Computed values

We ran HSE06 + one-dimensional multiphonon theory on F incorporated on the O sublattice next to a Ga vacancy defect in beta-gallium(III) oxide (Ga site with 4 O neighbours at a mean 1.84 Å and O site with 3 Ga neighbours at a mean 1.91 Å, magnetic moment 3 μ_B at q = +1 and 2 μ_B at q = 0, metastable configuration at q = 0) (remark: the spin is unsure; from an extrapolated curve; other routes probably dominate; such values missed their lab check badly, and real capture can be far faster) and found that its direct multiphonon capture cross-section at 300 K (electron capture at charge +1) is 3.3e-21 cm², its direct multiphonon capture cross-section at 150 K (electron capture at charge +1) is 3.9e-22 cm², its direct multiphonon capture cross-section at 450 K (electron capture at charge +1) is 3.5e-20 cm², its direct multiphonon capture coefficient at 300 K (electron capture at charge +1) is 7.4e-14 cm³/s and its activation energy of the capture cross-section near 300 K (electron capture at charge +1) is 0.13 eV.